DFT results

We ran SevenNet-0 (machine-learned potential) on TaAs2 in P6222 (at 10 GPa) and found that its volume is 16.3 Å³/atom.